First-principles data

LDA (VWN) run on WNb5 [C2/m] finished: electronic DOS in a window of about ±0.2 eV centered on the Fermi energy = 1.221 states/eV per atom
DFT-LDA run on In3AlSb2As2 [R3m] finished: electronic DOS in a window of about ±0.2 eV centered on the Fermi energy = 0.039 states/eV per atom
HSE03+SOC run on LaRuGe [P6_3/mmc] finished: electronic DOS in a window of about ±0.2 eV centered on the Fermi energy = 0.681 states/eV per atom
vdW-DF2 run on MgZn2WAs4 [I-42m] finished: electronic DOS in a window of about ±0.2 eV centered on the Fermi energy = 0.174 states/eV per atom
GGA-PBEsol run on NiPdIn4 [P4/mmm] finished: electronic DOS in a window of about ±0.2 eV centered on the Fermi energy = 0.444 states/eV per atom
HSE run on Nb4N5 [I4/m], -1.6% biaxial strain parallel to (001) finished: electronic DOS in a window of about ±0.2 eV centered on the Fermi energy = 0.140 states/eV per atom, E(ε) − E(0) = 12.15 meV atom⁻¹, direction-averaged in-plane stress σ_ip (positive for tension) = -11.56 GPa
TM run on V3Mo2 [R-3m], -2.25% [0001] uniaxial strain (remark: doubtful: the cell isn't fully relaxed) finished: electronic DOS in a window of about ±0.2 eV centered on the Fermi energy = 1.039 states/eV per atom, E(ε) − E(0) = 3.263 meV atom⁻¹, stress along the uniaxial loading direction (positive for tension) = -2.231 GPa
r²SCAN run on Nb3IrNi2 [P4/mmm] finished: electronic DOS in a window of about ±0.2 eV centered on the Fermi energy = 0.892 states/eV per atom
LAK run on Ti4C2SbAs [P-6m2] finished: electronic DOS in a window of about ±0.2 eV centered on the Fermi energy = 0.517 states/eV per atom
HSE run on PbSn2ZnTe4 [C2/m] finished: electronic DOS in a window of about ±0.2 eV centered on the Fermi energy = 0.053 states/eV per atom
HSE run on PdCu5 [Cmmm] finished: electronic DOS in a window of about ±0.2 eV centered on the Fermi energy = 0.230 states/eV per atom
BEEF-vdW run on TiRu7 [P-6m2] finished: electronic DOS in a window of about ±0.2 eV centered on the Fermi energy = 1.067 states/eV per atom
r2SCAN+SOC run on ZrAuHg4 [P6/mmm] finished: electronic DOS in a window of about ±0.2 eV centered on the Fermi energy = 0.467 states/eV per atom
DFT-LDA run on AgPtNiZn [I-4m2], on the lattice of MgPtNiZn finished: electronic DOS in a window of about ±0.2 eV centered on the Fermi energy = 0.510 states/eV per atom, mean magnitude of the group velocity on the Fermi surface = 5.297 10⁵ m/s, highest spin moment of any atom = 0.000 μB
GGA-PBEsol run on CoMn3B2 [Fmm2], constrained to the PdMn3B2 lattice (remark: doubtful: two programs disagree under PBEsol) finished: electronic DOS in a window of about ±0.2 eV centered on the Fermi energy = 1.327 states/eV per atom, spin polarisation near the Fermi level = 35.79 %, highest spin moment of any atom = 1.704 μB
HSE run on Mn2FeGe [F-43m] finished: electronic DOS in a window of about ±0.2 eV centered on the Fermi energy = 0.455 states/eV per atom, spin polarisation near the Fermi level = -62.45 %, highest spin moment of any atom = 4.189 μB